gas-phase ion-pair formation e⁻ + AlMe2(NHtBu) → AlMe(NHtBu)⁺ + CH3⁻ + e⁻; r2SCAN-D4//ωB97X-D3(BJ) (remark: not checked against measurements); thermochemical onset at 0 K: 9.31 eV
dissociation of ZrCl(NH$_2$)$_3$ into Zr(NH$_2$)$_3$ and Cl in the gas phase; B2GP-PLYP-D3(BJ)//ωB97X-D3(BJ) (remark: not checked against measurements); bond dissociation energy at 0 K: 5.27 eV
β-Ga2O3 (C2/m), C on O's site next to a vacancy of O, charge -2, on the O site with 3 Ga at 1.84 to 1.94 Å and the O site with 4 Ga at 1.87 to 2.07 Å; DFT (r2SCAN) (remark: such values missed their lab check); ΔE$_B$(O 1s) w.r.t. perfect bulk (initial-state approx., 1 atom, 3.9 Å from defect center): -1.31 eV; ΔE$_B$(O 1s) w.r.t. perfect bulk (initial-state approx., 1 atom, 4.4 Å from defect center): -0.74 eV
clean (0001) surface of cobalt, acetic acid adsorbed, simulation cell cross-section 0.84 nm²; transition-state theory on r2SCAN+rVV10; Arrhenius E$_a$ for molecular desorption at 250 °C: 0.79 eV; log10 of the pre-exponential factor for molecular desorption in s⁻¹ at 250 °C: 16.5; common logarithm of k$_{des}$ in s⁻¹ for the molecularly adsorbed species leaving intact at 150 °C: 7.0; common logarithm of k$_{des}$ in s⁻¹ for the molecularly adsorbed species leaving intact at 250 °C: 8.9; common logarithm of k$_{des}$ in s⁻¹ for the molecularly adsorbed species leaving intact at 350 °C: 10.1; common logarithm of k$_{des}$ in s⁻¹ for the molecularly adsorbed species leaving intact at 450 °C: 10.9
amorphous HfO$_2$ surface with an OH density of 6.7 nm⁻², reaction O-H* + HfCp2Me2 → O-Hf(C5H5)Me2* + CpH (HfCp2Me2 = bis(cyclopentadienyl)dimethylhafnium) at a full inhibitor layer of (dimethylamino)trimethylsilane (bound by SiMe3(NMe2) + H* → SiC3H9* + C2H7N; 2.5 per nm²), 1.19 nm² surface unit cell, gas-phase pressure of 10 Pa; transition-state theory on HSE06-D3(BJ)//r2SCAN+rVV10 (remark: not checked against measurements; from a constrained structure, not a true saddle; one patch of a glass that a learned potential made; with estimated vibrations); log10 of the net rate per site in s⁻¹ at 150 °C, ignoring competing reactions: -22.6; log10 of the net rate per site in s⁻¹ at 250 °C, ignoring competing reactions: -18.8; log10 of the net rate per site in s⁻¹ at 350 °C, ignoring competing reactions: -16.2
wurtzite ZnO (P63mc), Hf on Zn's site, charge +2, no free-carrier scattering, 1e20 defects/cm³, averaged over directions; r2SCAN + T-matrix and Boltzmann transport (remark: this method missed its lab check on dopants that give free carriers; the change in the bonds probably reaches beyond the atoms calculated); κ$_{lat}$ at room temperature with the defects modeled as pure mass disorder: 32.0 W m-1 K-1
Si (No. 227), knocked-on silicon atom, single 35.7 eV recoil along [-1 -0.52 -0.09] in a 144-atom cell at 0 K, 4-fold Si coordination, launched 43° from the vector to a bonded neighbour, initial line of flight passing 1.2 Å from the Si atom 3.7 Å ahead; RPBE on r2SCAN geometries (remark: not checked against measurements); trajectory's peak potential energy above that of the defect-free crystal: 23.82 eV
L12 Al3Sc (Pm-3m), Au on Sc's site; DFT-PBEsol (remark: not checked against measurements); ΔE^f (hydrostatic, ΔV/V$_0$ = -1.5%): 27 meV; ΔE^f (hydrostatic, ΔV/V$_0$ = +1.5%): -30 meV; change in defect formation energy at -2% biaxial strain in the (001) plane, most favorable orientation: 6 meV; change in defect formation energy at +2% biaxial strain in the (001) plane, most favorable orientation: -106 meV; change in defect formation energy at -1% strain under uniaxial stress along [100], most favorable orientation: 2 meV; change in defect formation energy at +1% strain under uniaxial stress along [100], most favorable orientation: -29 meV
surface-bound AlCl2 on aluminum-terminated RuAl(100); rev-vdW-DF2; adsorbate net charge from Bader charge analysis: 0.23 e; adsorbate-induced work function change, one adsorbate per 1.07 nm²: 0.55 eV; ω$_{max}$ of the adsorbate (harmonic): 476 cm-1
a-In–Ga–Zn–O with cation ratio In:Ga:Zn = 1:1:2, O atom (bonded to 1 In and 2 Zn; 3.49 Å from the defect) at interstitial H (charge +1; as a hydroxyl; nearest metals In at 2.5 Å, Zn at 2.5 Å, In at 2.7 Å, In at 2.7 Å and Zn at 2.7 Å); DFT (r2SCAN) (remark: not checked against measurements; a learned potential made the glass; without the cell's charged background, about 0.2 eV higher per unit of positive charge; with the core hole its sign may differ); initial-state O 1s core-level binding energy shift relative to the O average in the defect-free film: -0.01 eV; initial-state chemical shift of the O 1s XPS binding energy from the same atom's defect-free value: 0.15 eV
gaseous CrOCl, name: chlorooxochromium; CCSD(T)//ωB97X-D3(BJ) (remark: not checked against measurements); ionisation energy (vertical): 9.43 eV; EA (vertical): 1.56 eV; AEA: 1.80 eV
gaseous YMe2⁺, singlet, cation of: dimethylyttrium; ωB97X-D3(BJ); centre-to-ligand Y–C distance: 2.255 Å; C–Y–C valence angle: 105 °
perovskite BaTiO$_3$:Si (1 Si_Ti per 8 f.u.), stress-free, space group Cm, pseudocubic axes a ≤ b ≤ c; DFT-PBEsol (remark: not checked against measurements; functionals give different space groups; includes local shifts around the defects); average Ti polar off-centering along a: 0.059 Å; avg. Ti polar shift ∥ b: 0.059 Å; site-averaged Ti polar displacement δ$_c$: 0.154 Å
interstitial F in a stack of amorphous HfO2 between Pt(111) electrodes, 1.9 Å from the electrode's outer plane at interface 1, 9.9×10¹³ per cm²; DFT-PBEsol (remark: one site in one model; only metastable here); number of electrons transferred from the defect to the electrode (Bader): -0.47; Bader charge of the F atom: -0.75 e
gaseous 1-dimethylamino-2-methyl-2-propanol (Hdmamp), N atom (bonded to 3 C), isolated molecule; RPBE ΔSCF on r2SCAN+rVV10 geometries; N 1s core ionization energy (vacuum-level reference, calibrated using one measured peak): 404.75 eV; E$_B$(N 1s) − E$_B$(N 1s of N bonded to 3 H in gas-phase NH$_3$): -0.77 eV
CH$_3$I* on Cu(111); rev-vdW-DF2; ΔZPVE on adsorption: 0.01 eV; adsorbate net charge from Bader charge analysis: 0.11 e; adsorbate-induced work function change, one adsorbate per 0.9 nm²: -0.96 eV; ω$_{max}$ of the adsorbate (harmonic): 3105 cm-1
Al$_2$O$_3$ (aluminum oxide) (No. 167), α-Al2O3 structure type, biaxial tension, ε$_{xx}$ = ε$_{yy}$, σ$_{zz}$ = 0, z ⊥ (10$\bar{1}$0); DFT (r2SCAN) (remark: past the first instability in r2SCAN); strain energy E$_s$ at biaxial strain ε = 12%: 276.8 meV per atom
the gas-phase dissociative electron attachment e⁻ + IrF3(NH2) → IrF3 + NH2⁻; r2SCAN-D4//ωB97X-D3(BJ) (remark: not checked against measurements); thermochemical onset at 0 K: 2.83 eV
LaB$_6$ (lanthanum boride) (No. 221), crystal structure from r2SCAN; hybrid DFT (HSE06); Sharvin conductance per unit area through the (001) plane: 0.513 ×10¹⁵ S/m²; Sharvin conductance per unit area through the (110) plane: 0.483 ×10¹⁵ S/m²; Sharvin conductance per unit area through the (111) plane: 0.485 ×10¹⁵ S/m²
a-In–Ga–Zn–O with cation ratio In:Ga:Zn = 5:1:6, Zn atom (bonded to 4 O; to 5 O without the defect; 2.58 Å from the defect) at an O vacancy (charge 0; the missing O was bonded to 1 In and 3 Zn; nearest metals In at 1.5 Å, Zn at 1.8 Å, Zn at 1.9 Å, Zn at 2.6 Å and Zn at 3.0 Å); DFT (r2SCAN) (remark: not checked against measurements; a learned potential made the glass; with the core hole its sign may differ); initial-state Zn 1s core-level binding energy shift relative to the Zn average in the defect-free film: 0.47 eV; initial-state chemical shift of the Zn 1s XPS binding energy from the same atom's defect-free value: 0.25 eV
O_i at the Σ17 (1 $\bar{5}$ 5)/($\bar{7}$ $\bar{1}$ 1) asymmetric GB of bcc Mo, 61.9° misorientation, 60 sites prescreened with a machine-learned potential, this one at rank 32 from the most stable, 0.71 solute atoms per square nanometre; LAK + Landauer transport (remark: the same calculation in r2SCAN missed its lab check on pure metals' clean boundaries); increase in resistance-area product over the clean boundary: 0.074 fΩ m²; RA product: 1.10 fΩ m²; average probability that an electron coming from the (1 $\bar{5}$ 5) grain is reflected: 54.8 %; average probability that an electron coming from the ($\bar{7}$ $\bar{1}$ 1) grain is reflected: 57.4 %; specific Landauer conductance (per unit area): 0.5109 ×10¹⁵ S/m²
interstitial O in amorphous In-Ga-Zn oxide (In:Ga:Zn = 3:2:1), at a site where it rests at charge 0 as a peroxide ion, with O bonded to In at 2.15 Å, Zn at 2.17 Å, In at 2.55 Å, and O bonded to Ga at 1.88 Å, Zn at 2.19 Å, Fermi level at the conduction band minimum, against ½O2; DD-PBE0 (remark: a learned potential made the glass; not checked against measurements, and a related check on crystals missed; a single hole may be bound too weakly; one site in one model); energy of formation for charge state -1: -0.02 eV
SiC (F-43m), slip by 1/6[11-2] on (111), in the glide set, under 3% tensile strain along the plane's normal, counting the work against that constant stress; DFT (r2SCAN); magnitude of the slip displacement vector: 1.778 Å
the gas-phase ion-pair formation e⁻ + MoClBr2 → MoClBr⁺ + Br⁻ + e⁻; PBE0-D3(BJ)//ωB97X-D3(BJ) (remark: not checked against measurements); thermochemical onset at 0 K: 8.60 eV